DFT results

reaction Ru(CH2CHCHCH2)(PhEt)* → Ru(CH2CHCHCH2)* + PhEt* on Ru(0001) precovered with 7.5 NH per nm², 1.59 nm² cell, PhEt: ethylbenzene by rev-vdW-DF2 (remark: the layer has a lower arrangement that the search missed; the saddle has no imaginary mode on a rigid slab) → net Bader charge on the adsorbate in the transition state -0.53 e